Zn2HgIn3P3S3 in Cm
functional: DFT-r2SCAN
enthalpy of formation: -0.52 eV per atom

MgIn2P2 in P6_3/mmc, #194
functional: DFT (LDA)
remark: doubtful: it includes the strain energy of another functional's geometry
enthalpy of formation: -0.29 eV per atom

SrGeSe3 in C2/m, #12
functional: PET-MAD-S 1.6 (machine-learned potential)
enthalpy of formation: -1.10 eV per atom

Ta7Ag in Im-3m, #229
functional: SCAN
enthalpy of formation: 0.12 eV per atom